Calculated properties

barium digermanate (Cmce), native O interstitial, in the growth regime where the defect forms most readily; r2SCAN with HSE06 band edges (remark: further charges may be stable); defect formation energy at mid-gap 3.38 eV
ordered Mg0.5Hg0.5O (R-3m), substitutional Cl impurity at the O site, equilibrated with the crystal's decomposition phases; r2SCAN with HSE06 band edges (remark: further charges may be stable); defect formation energy at mid-gap 2.27 eV
KCa4(BO3)3 (Ama2), substitutional Ba impurity at the K site, in the growth regime where the defect forms most readily; r2SCAN with HSE06 band edges; defect formation energy at mid-gap -0.10 eV
CdInPS (R3m), substitutional Tb impurity at the Cd site, in the growth regime where the defect forms most readily; r2SCAN+rVV10 with HSE06 band edges; defect formation energy at mid-gap 1.13 eV